## butanal adsorbed on amorphous SiO2 with 4.1 Si-CH3 per nm², not dissociated, surface concentration 0.69E14 cm-2
r2SCAN+rVV10 results
remark: one small patch, and a learned potential made the glass; at best metastable, as a reacted form is lower in r2SCAN+rVV10
deformation energy of the substrate: 0.02 eV
deformation energy of the adsorbate: 0.02 eV
E_int between the deformed adsorbate and surface: -0.59 eV
non-local dispersion part of the adsorption energy: -0.36 eV

## interstitial O in a-InGaZnO4 at a reduced density of 4.75 g/cm³, at a site where it rests at charge 0 as a peroxide ion, with O bonded to Ga at 1.90 Å, In at 2.28 Å, and O bonded to Zn at 2.15 Å, In at 2.25 Å, In at 2.26 Å
r²SCAN results
remark: a learned potential made the glass; not checked against measurements, and a related check on crystals missed; the RPA puts such levels lower in energy; one site in one model; includes a lasting rearrangement of the glass
(0/-2) thermodynamic transition level below the conduction band edge: 0.96 eV

## cubic tungsten (W) in #229, unsupported 0.67-nm-thick nanosheet with (110) faces, made, 3-monolayer film, J ∥ [001], 300 K
RPBE on rescaled r2SCAN geometries results
remark: not checked against measurements
ballistic Landauer conductance per unit width at μ − EF = -0.2 eV: 13.8 G₀/nm
ballistic Landauer conductance per unit width at μ − EF = -0.1 eV: 12.8 G₀/nm
ballistic Landauer conductance per unit width at μ − EF = +0.1 eV: 10.8 G₀/nm
ballistic Landauer conductance per unit width at μ − EF = +0.2 eV: 10.8 G₀/nm

## gaseous HNSi, name: iminosilylene
binary-encounter-Bethe (BEB) theory on Hartree-Fock orbitals with an ωB97M-V threshold results
remark: not checked against measurements
position of the maximum in the electron ionisation cross-section: 62 eV

## monoclinic hafnia, O monovacancy neighboring a Nb-on-Hf substitution, O site with 3 Hf ligands, mean bond length 2.08 Å, net spin moment 0 μB when the charge is +3 and 1 μB when it is +2
HSE06 results
remark: the pair isn't bound at some charges
mass-weighted atomic displacement between the relaxed +3 and +2 charge states: 2.45 amu^½ Å
maximum atomic displacement between charge states +3 and +2: 0.22 Å

## surface step CH3C(CH)O* + O* → CH3C(C)O* + OH* on the (110) face of molybdenum
harmonic transition-state theory on rev-vdW-DF2 results
remark: this method missed its lab check on barriers
log₁₀(k1/s⁻¹), forward step, per site with θ = 1 for each adsorbed reactant, T = 200 °C: 0.6
log₁₀(k1/s⁻¹), forward step, per site with θ = 1 for each adsorbed reactant, T = 300 °C: 2.8
log₁₀(k1/s⁻¹), forward step, per site with θ = 1 for each adsorbed reactant, T = 400 °C: 4.3
log10 of the reverse reaction rate per site in s⁻¹ at unit coverages and 300 °C: 9.8

## AlB2-type niobium diboride in #191, (10-11) single crystal, transport along [-12-10], fully diffuse surface scattering (p = 0)
r2SCAN + a Boltzmann size-effect model results
remark: not checked against measurements; its bulk resistivity comes from a calculation that missed its lab check
resistivity of a 5 nm wide square wire at 295 K: 22.0 μΩ·cm
resistivity of a 10 nm wide square wire at 295 K: 15.8 μΩ·cm
resistivity of a 20 nm wide square wire at 295 K: 12.7 μΩ·cm

## pair of neutral Mg and Pb atoms in vacuum, lowest electronic state found, unrestricted calculation
scalar-relativistic r2SCAN results
net number of unpaired electrons at 1.4 Å: 2
net number of unpaired electrons at 1.5 Å: 2
net number of unpaired electrons at 1.6 Å: 2
net number of unpaired electrons at 1.8 Å: 2
net number of unpaired electrons at 2 Å: 2
net number of unpaired electrons at 2.2 Å: 2

## beta-Si3N4 in P63/m, interstitial Ti, net spin 1 μB at charge -1 and 0 μB at charge -2
DD-r2SCAN results
remark: one charge is never the lowest (negative U)
(-1/-2) thermodynamic transition level above the valence band edge: 5.40 eV
(-1/-2) thermodynamic transition level below the conduction band edge: 1.55 eV

## gaseous AgBr, name: silver monobromide
PBE0-D3(BJ)//ωB97X-D3(BJ) results
remark: not checked against measurements; includes a large, rough spin-orbit shift
first adiabatic ionization energy: 9.32 eV

## tetragonal copper dialuminide (CuAl2) in #140, Au-on-Cu substitution
RPBE on r2SCAN geometries results
remark: not checked against measurements
E_sol(Au), μ_Au = E_bulk(Au), μ_Cu = E_bulk(Cu): -0.11 eV

## reaction Ru(chd)(CO)* → Ru(CO)* + chd* on Ru(10-11), chd: 1,3-cyclohexadiene
r2SCAN+rVV10//rev-vdW-DF2 results
remark: this method puts whole depositions too far uphill
reaction energy relative to isolated adsorbed species, without coadsorbate interactions: 0.02 eV

## hexagonal molybdenum monocarbide (MoC) in #187, Cu diffusing by the vacancy mechanism, replacing molybdenum, with a molybdenum-site vacancy as its partner
PBEsol on r2SCAN geometries results
remark: the same calculation in r2SCAN missed its lab check
Q at fixed vacancy concentration: 2.44 eV

## cubic copper (Cu) in #225, atomic O_ads on the (111) face, non-reconstructed (332) vicinal, 11.7 Å terraces separated by close-packed type-B steps with triangular microfacets, O occupying fcc step sites 7.6 Å apart along the step, each binding 2 Cu on the step edge and 1 in the terrace
PBEsol results
height h above the ideal (unrelaxed) step edge: 1.04 Å
in-plane offset Δx from the unrelaxed step edge in the step-down direction: -0.64 Å
nearest O–Cu separation: 1.86 Å

## PCl3 on Ir(111) bearing a (2×2) quarter layer of O at fcc sites, coverage 0.98 per nm², reacted: split into PCl2 (on Ir and O) and Cl (on Ir), 1 P-Cl bond opened
rev-vdW-DF2 results
remark: not checked against measurements; other products may be lower
reactive chemisorption energy, gas-phase reference (negative = exothermic): -3.02 eV

## a 6-atom Rh cluster on monolayer 1T-PtSe2, lowest form found, unreacted with the surface
PBEsol results
remark: the same calculation in r2SCAN+rVV10 missed its lab check; rests on an intact structure that is metastable against reacting with the surface
energy gain per atom on clustering of isolated adatoms (positive if clustering is favorable): 0.87 eV
reaction energy for cluster(N) → cluster(N−1) + isolated adatom, all adsorbed: 1.41 eV
energy per metal atom referenced to the bulk phase of the metal: 1.94 eV
binding energy per atom relative to free atoms (positive = bound): 4.73 eV
fragmentation energy into adsorbed clusters of 3 and 3 atoms: 2.68 eV

## N at O's lattice site in an m-ZrO2(010) stack between TiN(001) electrodes, 3.4 Å from the electrode's outer plane at interface 1, in the monoclinic ZrO2, at a site bonded to 1 Ti + 2 Zr, 9.2×10¹³ per cm²
PBEsol results
remark: one site in one model; the defect moves or rebonds away from this site
Bader charge transfer from defect to electrode, in electrons gained by the electrode: -0.30
qB(N), the net Bader charge: -1.59 e

## formation of Ni(acac)* and acac* from Ni(acac)2* on Ni(111), acac: acetylacetonate
RPBE//rev-vdW-DF2 results
remark: close to its periodic image, so may depend on the cell's size; no saddle, and the path may rise further
barrier along the proposed path, relative to the gas-phase reactant: 1.78 eV

## the gas-phase dissociative ionization e⁻ + Cu(nacnac)(NH3) → Cu(nacnac)⁺ + NH3 + 2 e⁻, nacnac: N,N'-dimethyl-2,4-pentanediiminato
ωB97M-V//ωB97X-D3(BJ) results
remark: not checked against measurements
thermochemical threshold at 0 K: 7.38 eV

## gas-phase ion-pair formation e⁻ + GaH2(NMe3) → GaH2⁻ + NMe3⁺ + e⁻
CCSD(T)//ωB97X-D3(BJ) results
remark: not checked against measurements
thermochemical threshold at 0 K: 7.64 eV

## the aqueous cleavage of the Nb-O bond of NbO(OH)2-ONbO(OH)2 (a cluster model of Nb2O5) by H2O2 (keeping its O-O bond), 3 further explicit waters, etchant at 1 mol/L, a path on which the metal first binds the new group
ωB97M-V/C-PCM//B3LYP-D4 results
remark: this method missed its lab check; the metal has fewer neighbors than in many solids, so may react far more easily than its film; the metal may hold too few waters; ωB97M-V's barriers on metals are below measured ones; forms with a further bridge, which can be much lower, were left out
free energy of activation ΔG_act (25 °C, max. rise from reactants or any prior minimum): 8.5 kJ/mol
decadic logarithm of the Eyring–Polanyi rate per bond in s⁻¹ at 25 °C with etchant at 1 mol dm⁻³: 11.3

## disordered RuO2 on Ru(0001) with an OH density of 3.8 nm⁻² (ruthenium native-oxide model), reaction O-H* + HfCl4 → O-HfCl3* + HCl, cell footprint 1.57 nm²
rev-vdW-DF2//r2SCAN+rVV10 results
remark: r2SCAN+rVV10 missed its lab check on barriers; a structure isn't fully relaxed; includes a change of the surface's moments; its electronic state is in doubt; one patch of a glass that a learned potential made
barrier height measured from the adsorbed state: 0.98 eV

## H2O adsorbed on Si(111), with one H on each top Si atom, coverage 0.87 per nm², intact
r2SCAN+rVV10 results
d_min(H_ads···H_surf), nonbonded: 1.93 Å
largest change in oxygen-hydrogen bond length on adsorption: 0.003 Å

## self-trapped holes (a peroxide at charge +2) in amorphous In-Ga-Zn oxide (In:Ga:Zn = 2:1:2), on atoms within a few Å of an O site at the top of the valence band, originally bonded to Zn at 1.97 Å, Zn at 2.01 Å, In at 2.12 Å, In at 2.15 Å
DD-PBE0 results
remark: a learned potential made the glass; not checked against measurements, and a related check on crystals missed; one site in one model
(+2/0) thermodynamic transition level below the conduction band edge: 2.19 eV
(+2/0) thermodynamic transition level above the valence band edge: 0.97 eV